Calculated properties

Calculations on Mg₂Cd₂S₃Te (space group R3m) with PBEsol yield an atomic volume of 26 Å³ per atom.

With PBEsol, we obtain for barium manganese tungsten oxide (BaMnWO₆) (space group P312) (+2% uniaxial strain parallel to [112̄0]) an atomic volume of 14 Å³ per atom.

With PBEsol, we obtain for magnesium platinum palladium germanide (MgPtPdGe) (space group Pmmm) an atomic volume of 15 Å³ per atom.

Calculations on Ga₃Al₃TeSe₂S₃ (space group P31m) with LDA yield an atomic volume of 23 Å³ per atom.

With PBEsol, we obtain for Ca2Ga4SO7 (space group R3m) an atomic volume of 12 Å³ per atom.

Calculations on K₄NiP₂S₈ (space group P1̄) with HSE06 yield an atomic volume of 27 Å³ per atom.

Calculations on iron tantalum germanide (Fe₂TaGe) (space group Fm3̄m) with r²SCAN yield an atomic volume of 13 Å³ per atom.

With r²SCAN, we obtain for Ta₂GaC MAX phase an atomic volume of 14 Å³ per atom.

With rVV10, we obtain for InSiS₃ (space group P3̄1m) (ε_biax = -1% in the (0001) plane) an atomic volume of 22 Å³ per atom.

With HSE06, we obtain for intermetallic HfNi₆Al (space group P6̄m2) an atomic volume of 12 Å³ per atom.

Calculations on hafnium tungsten niobium carbide (HfWNbC₃) (space group I4mm) with r2SCAN+D3(BJ)+SOC yield an atomic volume of 11 Å³ per atom.

With r2SCAN+rVV10, we obtain for NiC2N2SeS (space group Cm) (+1.5% uniaxial strain along [010]) an atomic volume of 17 Å³ per atom.

With PBEsol, we obtain for IrRhCdGa (space group F-43m) an atomic volume of 15 Å³ per atom.

With GAM, we obtain for cadmium mercury zinc selenide (CdHgZn₂Se₄) (space group I4̄) an atomic volume of 28 Å³ per atom.

Calculations on Cs2K2ZnAs2 (space group R-3m) with r²SCAN yield an atomic volume of 41 Å³ per atom.

With PBEsol, we obtain for intermetallic Pd₅PtAg₂ (space group P2/m) an atomic volume of 15 Å³ per atom.